Calculated properties

We ran r²SCAN on a B_Si-Hf_Si pair in beta-trisilicon tetranitride (charge -1, atom: B with 4 N at 1.52 to 1.77 Å, part of the defect) and found that its QTAIM atomic charge of B in the ground state is 2.23 e.
When Ru-site B in amorphous Ru37Ta37N26 (mean over sites) is calculated with r²SCAN (remark: a learned potential made the glass), the net atomic charge of B from Bader analysis is -0.16 e, the QTAIM atomic volume of B is 9.1 Å^3, the magnetic moment of the boron atom, m(B) is 0 Bohr magnetons and the d_NN of B is 1.86 angstrom.